Computed values

r2SCAN meta-GGA run on carbon interstitial impurity at the (110) twin interface in MnP-type NiSi, 0.68 nm² per solute atom (remark: not checked against measurements; the fracture surfaces are metastable) finished: Rice-Wang change in the work of separation per solute atom (negative if embrittling) (solute at its most stable site on either fracture surface) = -1.05 eV, change in the work of separation per area (solute at its most stable site on either fracture surface) = -0.25 J/m², free-surface segregation energy from an interstitial site in bulk NiSi (negative if bound) (solute at its most stable site on either fracture surface) = -1.80 eV
r2SCAN molecular dynamics run on rearranged form of amorphous SiO2 with F, one impact of a neutral 35 eV Ar atom, target at 0 K, bombarded at normal incidence, line of incidence 0.56 Å from F (1.4 Å below the surface) and 0.92 Å from Si (2.3 Å below), depth zero at the highest host atom, negative on the vacuum side (remark: the total energy wasn't well conserved; one trajectory, not a mean; a learned potential made the glass) finished: kinetic energy of the slab (at 495.9 fs) = 4.10 eV, kinetic energy of the slab (at 537.9 fs) = 3.26 eV
r2SCAN+rVV10 run on tetragonal (P42/nmc) ZrO2 with Ce on 12.5% of the cation sites, stress-free, one quasi-random Zr28Ce4O64 cell finished: shortest edge of the pseudocubic cell = 5.125 Å, middle edge of the pseudocubic cell = 5.127 Å, longest edge of the pseudocubic cell = 5.231 Å
optB88-vdW//rev-vdW-DF2 run on CF3CHO* on Ir(211) (remark: the same calculation in rev-vdW-DF2 missed its lab check) finished: adsorption energy (negative if bound) = -1.92 eV, formation energy (against H2O(g), CH4(g), HF(g) and H2(g)) = 2.76 eV
ωB97X-D3(BJ) run on transition state of the gas-phase reaction CoCp(CO) + SiH3OH → CoH(OSiH3)Cp(CO), triplet path; second reactant: a molecular model of a lone silanol, in its smallest model; surface modeled: silica finished: magnitude of the imaginary frequency = 938 cm-1, total Hirshfeld charge on the first reactant's atoms = 0.26 e, net spin population on the first reactant's atoms = 2.02
LAK on r2SCAN geometries run on amorphous In-Ga-Zn oxide (In:Ga:Zn = 1:3:2), O atom (bonded to 3 Ga at 1.86 Å), defect-free, quenched sample 1 (remark: such values missed their lab check; a learned potential made the glass) finished: quadrupole coupling C_Q of ¹⁷O = 5.49 MHz
optB86b-vdW run on a 3-layer stack of GaS in AbbA CaaC AbbA stacking, sites lettered from the bottom, anions in capitals (remark: not checked against measurements) finished: spacing between the facing atomic planes of layers 1 and 2 (from the bottom) = 3.126 Å, spacing between the facing atomic planes of layers 2 and 3 (from the bottom) = 3.126 Å
scalar-relativistic MP2 run on helium–sodium neutral-atom pair in isolation, lowest electronic state found, relative to the separated-atom limit (remark: not checked against measurements) finished: interaction energy (1.2 Å apart) = 4.348 eV, interaction energy (1.3 Å apart) = 2.864 eV, interaction energy (1.4 Å apart) = 1.921 eV, interaction energy (1.5 Å apart) = 1.321 eV, interaction energy (1.6 Å apart) = 0.939 eV, interaction energy (1.8 Å apart) = 0.531 eV
RPBE//r2SCAN+rVV10 run on HfO2(-111) (monoclinic, chlorinated surface, 9.2 Cl/nm²), reaction Hf* + 4 Cl* + 2 Hhfac(g) → Hf vacancy + HfCl2(hfac)2(g) + 2 HCl(g) at a top Hf atom (originally bonded to 4 O and 3 Cl), periodic surface cell, 1.31 nm² in area (remark: r2SCAN+rVV10 missed its lab check on which materials etch; includes the strain of a crowded layer; may include a rearrangement of the surface) finished: overall reaction energy per atom removed = -2.46 eV
PBEsol + Boltzmann transport with a constant mean free path run on Lu3Ir2Ge3 (Cmcm), structure optimized with r2SCAN, axes chosen so that c > b > a (remark: not checked against measurements) finished: transverse orbital magnetoresistance Δρ/ρ (averaged over three axes, with field times mean free path at 100 T nm) = 1.4 %, transverse orbital magnetoresistance Δρ/ρ (averaged over three axes, with field times mean free path at 1000 T nm) = 39 %, longitudinal orbital magnetoresistance Δρ/ρ (averaged over three axes, with field times mean free path at 100 T nm) = 0.49 %, longitudinal orbital magnetoresistance Δρ/ρ (averaged over three axes, with field times mean free path at 1000 T nm) = 9.0 %
r2SCAN-D4//ωB97X-D3(BJ) run on gas-phase dissociative electron attachment e⁻ + SiEtF2 → SiEtF + F⁻ (remark: not checked against measurements) finished: thermochemical threshold energy at 0 K = 2.20 eV
LAK run on YPtSn (Pnma), r2SCAN structure, axes b < a < c finished: mean Fermi velocity = 5.94 ×10⁵ m/s